DFT results

Compound; Symmetry; Method; Result
VNiMg30O32; No. 123; r²SCAN+U; volume 9.3 Å³/atom
Mo3NaRbO10; No. 62; r2SCAN meta-GGA; mean electron effective mass 2.30 m_e